{"formula": "NbOBr2", "sg": "C2", "xc": "rev-vdW-DF2", "electron band mass [m_e]": 0.93}
{"formula": "boron subarsenide (B6As)", "xc": "PBEsol", "total (electronic + ionic) dielectric constant": 8.2}
{"formula": "orthorhombic VRhCoPt", "sg": "Pmmm", "xc": "RPA@PBEsol", "remark": "doubtful: it includes the strain energy of another functional's geometry", "ΔEf [eV/atom]": -0.37}
{"formula": "rhombohedral Ca2OsBiO6", "sg": "R-3", "xc": "PBEsol", "remark": "doubtful: the cell isn't fully relaxed", "maximum atom-resolved spin moment [Bohr magnetons]": 1.877}